Task: estimate the DFT (PBEsol) result for rhombohedral SnMgCl$_6$ [No. 148] (remark: without LO-TO splitting).
Answer: highest phonon wavenumber at q = 0 (without LO–TO splitting) 301 cm⁻¹

Task: estimate the PET-OMat-S (machine-learned potential) result for tetragonal ZnMnAgAsTe$_4$ [No. 82] (remark: without LO-TO splitting).
Answer: highest phonon wavenumber at q = 0 (without LO–TO splitting) 182 cm⁻¹

Task: estimate the MACE-MPA-0+D3(BJ) (machine-learned potential) result for orthorhombic C$_2$H$_2$N$_2$S [No. 62] (remark: without LO-TO splitting).
Answer: highest phonon wavenumber at q = 0 (without LO–TO splitting) 3333 cm⁻¹

Q: What does DFT (PBEsol) give for tetragonal Pb$_2$ZrTiO$_6$ (PZT 50/50) [No. 123] (remark: without LO-TO splitting)?
A: The highest phonon wavenumber at q = 0 (without LO–TO splitting) is 741 cm⁻¹.

Task: estimate the DFT (PBEsol) result for orthorhombic TaSn$_2$VO$_8$ [No. 71] (remark: without LO-TO splitting).
Answer: highest phonon wavenumber at q = 0 (without LO–TO splitting) 775 cm⁻¹

Q: What does MACE-MPA-0 (machine-learned potential) give for orthorhombic HfGeO$_4$ (hafnium germanate) [No. 65] (remark: without LO-TO splitting)?
A: The highest phonon wavenumber at q = 0 (without LO–TO splitting) is 763 cm⁻¹.

Q: What does PET-OMat-S (machine-learned potential) give for orthorhombic TiPt$_5$Ge$_3$ [No. 38] (remark: without LO-TO splitting)?
A: The highest phonon wavenumber at q = 0 (without LO–TO splitting) is 240 cm⁻¹.

Task: estimate the DFT (PBEsol) result for tetragonal Co$_5$W$_4$Nb [No. 123] (remark: without LO-TO splitting).
Answer: highest phonon wavenumber at q = 0 (without LO–TO splitting) 232 cm⁻¹

Task: estimate the PET-OMAD-S (machine-learned potential) result for hexagonal ordered Sn$_{0.5}$Ge$_{0.25}$Si$_{0.25}$ [No. 187] (remark: without LO-TO splitting).
Answer: highest phonon wavenumber at q = 0 (without LO–TO splitting) 419 cm⁻¹

Task: estimate the MACE-MPA-0 (machine-learned potential) result for GaVMgO4 [Imma, no. 74] (remark: without LO-TO splitting).
Answer: highest phonon wavenumber at q = 0 (without LO–TO splitting) 695 cm⁻¹

Task: estimate the DFT-LDA result for cubic IrRbCs$_2$O$_6$ [No. 225] (remark: without LO-TO splitting).
Answer: highest phonon wavenumber at q = 0 (without LO–TO splitting) 818 cm⁻¹

Q: What does DFT (r2SCAN) give for Fe2PdB2 [P4/mbm] (remark: doubtful; without LO-TO splitting)?
A: The highest phonon wavenumber at q = 0 (without LO–TO splitting) is 692 cm⁻¹.